Computed values

formula & case & theory & remark & result \\
\hline
pristine Mo(110) & surface Mo atom (bonded to 10 Mo, and to N of the adsorbate; 0.2 Å above the adsorbate-free surface's top heavy atom; one of 4 alike) beside the adsorbed product of the step Ta(NMe2)5 → Ta(NMe2)4* + NMe2*, θ = 0.89 nm⁻² & RPBE ΔSCF on r2SCAN+rVV10 geometries & its lab check passed, but had no case like this; the product may have lower forms & Fermi-referenced Mo 3d5/2 XPS binding energy calibrated to a single measured peak 227.80 eV; Mo 3d5/2 chemical shift referenced to the substrate's own Mo 3d5/2 line -0.09 eV \\
bare Ru(0001) & Mo atom (in MoO2; bonded to 2 O, and to 2 Ru of the surface) of the adsorbed product of the step MoO2Cl* → MoO2* + Cl* (earlier: MoO2Cl2 dissociates at its bond to Cl), coverage 0.99 per nm² & RPBE ΔSCF on r2SCAN+rVV10 geometries & its lab check passed, but had no case like this; its calibration, in a metal, may not carry over; the product may have lower forms; less sure for a transition metal in a compound & Fermi-referenced Mo 3d5/2 XPS binding energy calibrated to a single measured peak 228.60 eV \\